Calculated properties

* SrInP [P3m1], neutral In vacancy, 27-atom cell, from the pure elements: r2SCAN+rVV10 (remark: doubtful) formation energy 1.57 eV
* cubic Ge6Hf4Ru7 [Im-3m, cubic], neutral ruthenium antisite on the hafnium site, 34-atom cell, from the pure elements: PET-OMAD-S (machine-learned potential) formation energy 3.91 eV